Computed values

r²SCAN+rVV10 run on OH-terminated m-ZrO2(-111) (4.5 bridging OH nm⁻²), Cl atom (in Cl4Ta; bonded to Ta, and to Zr of the surface; accepting an H bond from O; Cl-Ta 2.63 Å, Cl-surface Zr 2.75 Å) of the adsorbed product of the step O-H* + TaCl5 → O-TaCl4* + HCl, θ = 0.75 nm⁻² (remark: the product may have lower forms) finished: hydrogen-bond length from H to its acceptor (accepted from O) = 2.54 Å, height above the adsorbate-free surface's top heavy atom = 1.5 Å